At the hybrid DFT (HSE06) level, a ruthenium substitutional on hafnium in m-HfO2 (M_tot = 0 μ_B at q = -2, M_tot = 1 μ_B at q = -3) (remark: a lower electronic state was found; one charge is never the lowest (negative U); such energies were too low in their lab check) shows a vertical photoionization energy for electron emission from charge state -3 of 3.02 eV. At the HISS level, a native silicon interstitial in 4H-SiC (M_tot = 1 μ_B at q = -1, M_tot = 0 μ_B at q = -2) (remark: one charge is never the lowest (negative U); such values missed their lab check) shows a vertical photoionization energy for electron emission from charge state -2 of 1.02 eV and a vertical emission energy for recombination of a valence band hole with the defect in charge state -2 of 2.66 eV. According to DD-r2SCAN, a nitrogen substitutional on oxygen in InGaZnO4 (space group P2/m, monoclinic) (ordered cations, at the O site with nearest neighbours 2 Ga + 2 Zn (d_avg = 2.03 Å), spin moment 1 μB in the 0 charge state and 0 μB in the -1 charge state) (remark: such values missed their lab check) has a vertical photoionization energy for electron emission from charge state -1 of 2.40 eV and a vertical emission energy for recombination of a valence band hole with the defect in charge state -1 of 1.68 eV. According to DFT (r2SCAN), a nitrogen substitutional on oxygen in monoclinic Ga2O3 (O site in a shell of 3 Ga, mean radius 1.91 Å, charge states +3 and +2 with net moments of 0 μB and 1 μB respectively, the +3 state being metastable) (remark: one charge is never the lowest (negative U); a lower electronic state was found; one charge would lose its carrier to a band; the host also self-traps holes; such energies were too low in their lab check) has an optical ionization energy (vertical) for hole detrapping from charge +3 of 1.09 eV.